DFT results

r2SCAN-D4//ωB97X-D3(BJ) run on gas-phase dissociation AsPhCl2 → AsPhCl + Cl (remark: not checked against measurements) finished: BDE(0 K) = 3.15 eV
PBE0-D3(BJ)//ωB97X-D3(BJ) run on SnF(OH)2 → SnF(OH) + OH (gas phase) (remark: not checked against measurements) finished: BDE(0 K) = 1.67 eV
B2GP-PLYP-D3(BJ)//ωB97X-D3(BJ) run on gas-phase dissociation Me-amd → CH3NC(CH3)N + CH3, parent molecule: the neutral radical of the N,N'-dimethylacetamidinato ligand (remark: not checked against measurements) finished: BDE(0 K) = 3.08 eV
r2SCAN-D4//ωB97X-D3(BJ) run on gas-phase dissociation nPr → C3H6 + H, parent molecule: propyl radical (remark: not checked against measurements) finished: BDE(0 K) = 1.59 eV
ωB97M-V//ωB97X-D3(BJ) run on gas-phase dissociation TaCl(OMe) → TaCl + OCH3 (remark: not checked against measurements; a ground state's spin is unsure; spin-contaminated) finished: BDE(0 K) = 5.36 eV
B2GP-PLYP-D3(BJ)//ωB97X-D3(BJ) run on the gas-phase dissociation HfEtCl → HfCl + C2H5 (remark: not checked against measurements; the spin-orbit correction may lower a closed shell slightly too much; spin-contaminated) finished: BDE(0 K) = 2.95 eV
ωB97M-V//ωB97X-D3(BJ) run on the gas-phase dissociation HNiPr2 → NHiPr + iPr, parent molecule: diisopropylamine (remark: not checked against measurements) finished: BDE(0 K) = 3.41 eV
PBE0-D3(BJ)//ωB97X-D3(BJ) run on gas-phase dissociation Ir(allyl)(CO)3 → Ir(allyl)(CO)2 + CO (remark: not checked against measurements) finished: BDE(0 K) = 0.96 eV
ωB97M-V//ωB97X-D3(BJ) run on reaction CHFI2(g) → CHI2(g) + F(g) (remark: not checked against measurements) finished: BDE(0 K) = 4.47 eV
ωB97M-V//ωB97X-D3(BJ) run on the gas-phase dissociation SiF(OSiH3) → SiF + SiH3O (remark: not checked against measurements) finished: BDE(0 K) = 5.71 eV
CCSD(T)//ωB97X-D3(BJ) run on As + F dissociation channel of the isolated AsF molecule (remark: not checked against measurements) finished: BDE(0 K) = 4.10 eV
r2SCAN-D4//ωB97X-D3(BJ) run on the gas-phase dissociation TaH2Cl → TaHCl + H (remark: not checked against measurements; a ground state's spin is unsure) finished: BDE(0 K) = 3.20 eV
PBE0-D3(BJ)//ωB97X-D3(BJ) run on Cu + H dissociation channel of the isolated CuH molecule (remark: not checked against measurements) finished: BDE(0 K) = 2.55 eV
B2GP-PLYP-D3(BJ)//ωB97X-D3(BJ) run on WF5(OH) → WF5 + OH (gas phase) (remark: not checked against measurements) finished: BDE(0 K) = 4.19 eV
B2GP-PLYP-D3(BJ)//ωB97X-D3(BJ) run on reaction NiCl2(AsH3)(g) → NiCl(AsH3)(g) + Cl(g) (remark: not checked against measurements) finished: BDE(0 K) = 2.37 eV
ωB97M-V//ωB97X-D3(BJ) run on the gas-phase dissociation BiMe → Bi + CH3 (remark: not checked against measurements) finished: BDE(0 K) = 1.82 eV